Computed values

[DFT-r2SCAN] NbFeP [Pnma]: formation energy = -0.79 eV atom⁻¹
[DFT-r2SCAN] La2Os2I [P-6m2]: net magnetization = 0.00 μ_B/atom